Task: estimate the PBEsol result for Al substituting for C in Cs2MgFeC6N6 in Fm-3m (1 in 12).
Answer: net spin moment of the cell 1 μB and largest spin moment on one atom 0.505 μB

Task: estimate the PBEsol result for Gd substituting for Ca in CaSnO3 in R-3 (25% Gd) (remark: doubtful).
Answer: net spin moment of the cell 6.836 μB and largest spin moment on one atom 6.780 μB

Q: What does r2SCAN give for the point defect Si_P (site 2 of 2) in GaAl6P4As3 in Imm2, no. 44 (1/8 substitution) (remark: doubtful)?
A: The net spin moment of the cell is 0.238 μB and the largest spin moment on one atom is 0.050 μB.

Task: estimate the r2SCAN result for Co substituting for Ag (site 1 of 2) in BeAg2SiSe4 in I-4 (1 in 10).
Answer: net spin moment of the cell 2 μB and largest spin moment on one atom 1.917 μB

Task: estimate the LDA result for the point defect Sc_Ta in M'-yttrium tantalate (1/4 substitution).
Answer: net spin moment of the cell 2 μB and largest spin moment on one atom 0.475 μB

Task: estimate the r2SCAN result for the point defect Va_Cd (q = 0) (site 1 of 2) in cadmium oxide in Pmmn, no. 59 (supercell of 24 atoms).
Answer: net spin moment of the cell 2 μB and largest spin moment on one atom 0.666 μB

Task: estimate the PBEsol result for the point defect Ca_i (q = 0) in Cs2CaH4 in I4/mmm, no. 139 (supercell of 35 atoms) (remark: doubtful: the moment doesn't fit the electron count, so bands are partly filled on this k-mesh).
Answer: net spin moment of the cell 0.954 μB and largest spin moment on one atom 0.106 μB

Task: estimate the PBEsol result for the point defect S_Br (site 2 of 2) in Cs5HBr4 in Fmmm, no. 69 (1/12 substitution) (remark: doubtful).
Answer: net spin moment of the cell 1 μB

Q: What does r2SCAN give for P substituting for O (next to 2 Al) in Sr3Al2O6 in I4/mmm (1 in 24)?
A: The net spin moment of the cell is 1 μB and the largest spin moment on one atom is 0.432 μB.

Task: estimate the PBEsol result for the point defect Au_V in NbVO5 in Pnma, no. 62 (1/4 substitution) (remark: doubtful: the moment doesn't fit the electron count, so bands are partly filled on this k-mesh).
Answer: net spin moment of the cell 1 μB and largest spin moment on one atom 0.288 μB

Q: What does r²SCAN+D3(BJ) give for Ge substituting for N in CuH6N2Br in C2/c (1 in 12) (remark: doubtful)?
A: The net spin moment of the cell is 1 μB.

Q: What does r2SCAN give for the point defect Sn_Ru in FeSi-type RuGe (1/16 substitution) (remark: doubtful)?
A: The net spin moment of the cell is 2 μB and the largest spin moment on one atom is 0.343 μB.

Q: What does mTASK give for Bi substituting for Zn (site 1 of 3) in MgCdZn6S8 in P-42m (1 in 12)?
A: The net spin moment of the cell is 0.998 μB and the largest spin moment on one atom is 0.388 μB.

Task: estimate the vdW-DF2 result for the point defect O_i (q = 0) in LiLa2RuO6 in P21/c, no. 14 (supercell of 40 atoms) (remark: not the ground state).
Answer: net spin moment of the cell 12 μB and largest spin moment on one atom 1.903 μB

Task: estimate the r²SCAN+rVV10 result for the point defect Ir_Pt in Fe2Pt in Fd-3m, no. 227 (1/8 substitution) (remark: doubtful).
Answer: net spin moment of the cell 48.29 μB

Task: estimate the PBEsol result for the point defect Hg_Al in Al2BiSbO8 in Cmmm, no. 65 (1/4 substitution) (remark: doubtful).
Answer: net spin moment of the cell 0.024 μB and largest spin moment on one atom 0.005 μB

Task: estimate the RS-DDH result for the point defect As_Se (site 2 of 2) in Cd3SSe2 in P31m, no. 157 (1/12 substitution) (remark: doubtful).
Answer: net spin moment of the cell 1 μB and largest spin moment on one atom 0.178 μB

Q: What does MS-B86bl give for the point defect As_S in a sheet of ordered GaSe0.5S0.5 (1/8 substitution)?
A: The net spin moment of the cell is 1 μB and the largest spin moment on one atom is 0.236 μB.

Q: What does TASK give for the point defect Ba_La in SrLa2O4 in Cmcm, no. 63 (dopant: Ba, 12.5%)?
A: The net spin moment of the cell is 1.002 μB.

Task: estimate the r²SCAN+rVV10 result for the point defect Hf_i (q = 0) in MgHfNi2Bi2 in Fdd2, no. 43 (supercell of 24 atoms) (remark: doubtful: the moment doesn't fit the electron count, so bands are partly filled on this k-mesh).
Answer: net spin moment of the cell 1.857 μB and largest spin moment on one atom 0.549 μB

Task: estimate the PBEsol result for the point defect Ga_Ti in ilmenite magnesium titanate (1/8 substitution).
Answer: net spin moment of the cell 1 μB and largest spin moment on one atom 0.123 μB

Q: What does sX-LDA give for the point defect Va_Al (q = 0) in InAl2As3 in Cmc21, no. 36 (supercell of 36 atoms) (remark: doubtful)?
A: The net spin moment of the cell is 3 μB.

Q: What does vdW-DF2 give for the point defect Va_O (q = 0) (site 2 of 3) in LiSc2RuO6 in P21/c, no. 14 (supercell of 40 atoms) (remark: not the ground state)?
A: The net spin moment of the cell is 8 μB and the largest spin moment on one atom is 1.852 μB.

Task: estimate the revTPSS result for the point defect Va_W (q = 0) (site 3 of 3) in ordered WSe1.5Te0.5 in P-6m2, no. 187 (supercell of 36 atoms) (remark: doubtful: the moment doesn't fit the electron count, so bands are partly filled on this k-mesh).
Answer: net spin moment of the cell 0.746 μB and largest spin moment on one atom 0.066 μB

Task: estimate the DD-RSH-CAM result for the point defect Va_P (q = 0) in RbKAgP in P21/m, no. 11 (supercell of 32 atoms) (remark: doubtful).
Answer: net spin moment of the cell 1 μB

Q: What does BLYP give for the point defect P_O (site 2 of 2) in LaScBi2O6 in R3, no. 146 (1/24 substitution)?
A: The net spin moment of the cell is 1 μB and the largest spin moment on one atom is 0.461 μB.

Task: estimate the r2SCAN result for Fe substituting for Ge in GeS2 in I-42d (1 in 16).
Answer: net spin moment of the cell 4 μB and largest spin moment on one atom 3.141 μB

Q: What does r2SCAN give for the point defect Bi_Cd in Cu2CdSiS2Se2 in C2, no. 5 (1/4 substitution) (remark: doubtful: the moment doesn't fit the electron count, so bands are partly filled on this k-mesh)?
A: The net spin moment of the cell is 0.778 μB and the largest spin moment on one atom is 0.240 μB.

Q: What does r2SCAN give for Na substituting for V in tetragonal LaVO4 in I41/amd (1 in 6) (remark: doubtful: two programs disagree under PBEsol)?
A: The net spin moment of the cell is 2 μB and the largest spin moment on one atom is 0.621 μB.

Task: estimate the r2SCAN result for the point defect P_i (q = 0) in ordered GaP0.25As0.25Sb0.5 in Amm2, no. 38 (supercell of 32 atoms).
Answer: net spin moment of the cell 1 μB and largest spin moment on one atom 0.225 μB

Q: What does r2SCAN give for the point defect Si_N in KNCO in R3m, no. 160 (1/16 substitution)?
A: The net spin moment of the cell is 1 μB and the largest spin moment on one atom is 0.104 μB.

Q: What does PBEsol give for the point defect Ti_Al (site 2 of 3) in aluminum tetraoxycarbide in Cmc21, no. 36 (1/24 substitution)?
A: The net spin moment of the cell is 0.926 μB and the largest spin moment on one atom is 0.641 μB.